metal-ferroelectric-metal stack of (001)-oriented P4mm PbTiO3 and Au(001) electrodes at zero bias, 17 cation planes, TiO2 termination, gold (fcc) strained to fit the film, abrupt single-domain model, counting from the interface P is directed away from; r2SCAN+rVV10 (remark: not checked against measurements; the electrode is strained by up to 5.7%); out-of-plane polar cation-anion offset in cation plane 13: 0.28 Å; out-of-plane polar cation-anion offset in cation plane 14: 0.36 Å; out-of-plane polar cation-anion offset in cation plane 15: 0.28 Å; out-of-plane polar cation-anion offset in cation plane 16: 0.34 Å; out-of-plane polar cation-anion offset in cation plane 17: 0.34 Å